DFT results

bare Cu(111), reaction Hf(NMe2)4 → C8H23HfN4* + H* (by C-H scission; Hf(NMe2)4 = tetrakis(dimethylamido)hafnium) at a full inhibitor layer of diethyl sulfide (bound by Et2S → C4H9S* + ½ H2; 2.7 per nm²), 1.48 nm² cell / r²SCAN+rVV10 (remark: not checked against measurements; a product has no bond to the surface, and might desorb; the inhibitors move aside, over an unknown barrier) / ΔE_rxn (separated reactants → adsorbed products): 0.53 eV
the reaction Si(CH3)2(N(C(CH3)(NCH3))(CH3))* → Si(CH3)(N(C(CH3)(NCH3))(CH3))* + CH3* on Ir(111) / RPBE//rev-vdW-DF2 (remark: not checked against measurements) / reaction energy with each species adsorbed separately: -0.50 eV
decomposition of adsorbed AlH₂(CH₂CHCH₂) to adsorbed AlH₂ and adsorbed CH₂CHCH₂ on Al/Rh-terminated RhAl(110) / RPBE//rev-vdW-DF2 (remark: this method puts whole depositions too far uphill) / reaction energy with each species adsorbed separately: 0.18 eV
dissociation of adsorbed CH₃CHCH₂N(CH₃)CH₃ into adsorbed CH₃CHCHN(CH₃)CH₃ and H on the Ni/Si-terminated NiSi(111) surface / rev-vdW-DF2 (remark: not checked against measurements) / reaction energy with each species adsorbed separately: -0.13 eV
decomposition of surface-bound MoO₂F to surface-bound MoOF and oxygen adatom on Mo(111) / RPBE//rev-vdW-DF2 (remark: this method puts whole depositions too far uphill) / reaction energy with each species adsorbed separately: 0.53 eV
bond scission of adsorbed COOH that gives CO* and OH* on the Si-terminated (110) surface of Mo₃Si / RPBE//rev-vdW-DF2 (remark: not checked against measurements) / reaction energy with each species adsorbed separately: -1.26 eV
BPSG (Si₂₈B₆P₄O₇₅ model, Si:B:P = 14:3:2), reaction P=O + H2O → P(OH)-OH of one molecule with one P=O bond, at a representative 1.45 Å P=O bond, attack at the P of the PO₄ unit with bonds of 1.45, 1.56, 1.57 and 1.61 Å, double-bond O linked to 1 P / r²SCAN+rVV10 (remark: this method missed its lab check on reaction energies; the glass is a bond-switching model) / reaction energy relative to the gas-phase molecule and the pristine glass (negative = exothermic): -0.15 eV
the reaction SiI2CH3* → SiICH3* + I* on Si-terminated NbSi2(10-12) / optB88-vdW//rev-vdW-DF2 (remark: not checked against measurements) / reaction energy with each species adsorbed separately: -0.43 eV
the reaction Al(CH3CH(CH2)CH3)(dmap)* → Al(CH3CH(CH2)CH3)* + dmap* on Al-terminated θ-CuAl2(001), dmap: 1-dimethylamino-2-propoxide / r²SCAN+rVV10//rev-vdW-DF2 (remark: this method puts whole depositions too far uphill) / reaction energy with each species adsorbed separately: 0.03 eV
amorphous phase of HfO₂, reaction Hf-O + CH3OH → Hf-OCH3 + H-O of one molecule with one Hf-O bond, for one 1.92 Å Hf–O bond chosen for its low-energy transition state, attacked Hf coordinated by 7 O, leaving O by 2 Hf, Hf–O–Hf angle 113° / r²SCAN+rVV10 (remark: this method missed its lab check on reaction energies; a learned potential made the glass; other bonds change too; the search is unsure in glasses with a metal; the molecule falls apart with no barrier; the attacked bond doesn't fully break) / reaction energy relative to the gas-phase molecule and the pristine glass (negative = exothermic): -0.39 eV
methylated amorphous SiO₂ with 2.8 Si-CH₃/nm² and 1.4 OH/nm² (model of SiOCH), reaction O-H* + Ru(acac)3 → O-Ru(acac)2* + Hacac (Ru(acac)3 = tris(acetylacetonato)ruthenium) at a full inhibitor layer of (dimethylamino)trimethylsilane (bound by SiMe3(NMe2) + H* → SiC3H9* + C2H7N; 0.7 per nm²), 1.45 nm² surface unit cell / HSE06-D3(BJ)//r²SCAN+rVV10 (remark: not checked against measurements; one patch of a glass that a learned potential made; the slab may have a lower form) / ΔE_rxn (separated reactants → adsorbed products): 0.52 eV
Si(100)-(2×1):F with one F on each dimer atom, etch step (*Si)SiF3 → *SiF + SiF2(g) (SiF2 leaving; once the site has reacted with 2 F2), surface unit cell of 1.18 nm² / ωB97M-V//r²SCAN+rVV10 with a CCSD(T) cluster correction (remark: r2SCAN+rVV10 missed its lab check on desorption) / E_rxn to the isolated products: 2.35 eV / reaction energy of the product desorption step: 0.18 eV
reaction Ti(C2H4)CpCl2* → TiCpCl2* + C2H4* on Al-terminated γ-TiAl(110) / RPBE//rev-vdW-DF2 (remark: this method puts whole depositions too far uphill; may include the slab's own magnetism) / reaction energy with each species adsorbed separately: -0.44 eV
non-crystalline TiO₂ with 4.1 surface OH groups per square nanometer, reaction O-H* + Hf(NMe2)4 → O-Hf(NMe2)3* + HNMe2 (Hf(NMe2)4 = tetrakis(dimethylamido)hafnium) at a full inhibitor layer of butylphosphonic acid (bound by BuPO3H2 + OH* → PC4H10O3* + H2O; 3.4 per nm²), less one molecule per cell,, 1.46 nm² surface unit cell / optB88-vdW//r²SCAN+rVV10 (remark: not checked against measurements; one patch of a glass that a learned potential made; the reference layer relaxed to a lower form; the separated products may be too high) / ΔE, separated reactants → separated products: 0.79 eV
the reaction Ru(acac)3* → Ru(acac)2* + acac* on Ru(0001), acac: acetylacetonate / RPBE//rev-vdW-DF2 (remark: this method puts whole depositions too far uphill; an adsorbed state has a lower form, perhaps behind a barrier) / reaction energy with each species adsorbed separately: -0.68 eV
dissociation of adsorbed SiClF₂ into adsorbed SiClF and F on the Co/Si-terminated CoSi(100) surface / optB88-vdW//rev-vdW-DF2 (remark: not checked against measurements) / reaction energy with each species adsorbed separately: 0.68 eV
reaction CO* → C* + O* on Si-terminated PtSi(011) (axes b < a < c) / optB88-vdW//rev-vdW-DF2 (remark: not checked against measurements; the surface itself rearranges) / reaction energy with each species adsorbed separately: 0.82 eV
the reaction CH3C(CH)CH2* → CH3C(CH)CH* + H* on Al/Ir-terminated IrAl(110) / r²SCAN+rVV10//rev-vdW-DF2 (remark: not checked against measurements) / reaction energy with each species adsorbed separately: -0.33 eV
decomposition of surface-bound CH₃NH₂ to surface-bound CH₂NH₂ and hydrogen adatom on W(110) / rev-vdW-DF2 (remark: not checked against measurements) / reaction energy with each species adsorbed separately: -0.61 eV
the reaction Rh(acac)(cod)* + O* → Rh(cyclo[CCH2CH2CHCHCH2CH2CH])(acac)* + OH* on Rh(211), acac: acetylacetonate, cod: 1,5-cyclooctadiene / r²SCAN+rVV10//rev-vdW-DF2 (remark: this method puts whole depositions too far uphill; the slab's lower magnetic state isn't used) / reaction energy with each species adsorbed separately: -1.22 eV
GaAs(110), with one OH on each top Ga and one H on each top As, etch step *Ga + *OH + HI(g) → *Ga-I + H2O(g) (HI turning OH into H2O), surface unit cell of 1.35 nm² / HSE06-D3(BJ)//r²SCAN+rVV10 (remark: not checked against measurements; the surface is metastable, as it has a lower form) / E_rxn, isolated reactants to isolated products: -1.28 eV / energy change from the separated reactants to the products as adsorbed, desorption not included: -1.79 eV / reaction energy of the product desorption step: 0.51 eV
elementary step Ti(CH₃CH(CH₂)CH₃)I3* → Ti(CH₃C(CH₂)CH₃)I3* + H* over Al₃Ti(110) with Al termination / optB88-vdW//rev-vdW-DF2 (remark: this method puts whole depositions too far uphill) / reaction energy with each species adsorbed separately: 0.45 eV
CH₂CHC* → CHCHC* + H* on the Si/Ti-terminated C54-TiSi₂(131) surface (lattice parameters a < b < c) / optB88-vdW//rev-vdW-DF2 (remark: not checked against measurements) / reaction energy with each species adsorbed separately: 0.28 eV
the reaction C2* → 2 C* on Si-terminated NiSi2(111) / rev-vdW-DF2 (remark: not checked against measurements) / reaction energy with each species adsorbed separately: 1.83 eV